aqueous cleavage of the Si-H bond of Si-H at a corner of a ten-atom cage cut from silicon and capped with H, as on a (111) face (a cluster model of silicon) by water (helped by NH3), 3 additional explicit H₂O, etchant at 1 mol L⁻¹, alternative pathway (associative) rather than the lowest found
functional: ωB97M-V/SMD//B3LYP-D4
remark: this method missed its lab check
Gibbs free energy barrier at 25 °C (largest rise from the reactants or any preceding minimum): 123.7 kJ mol⁻¹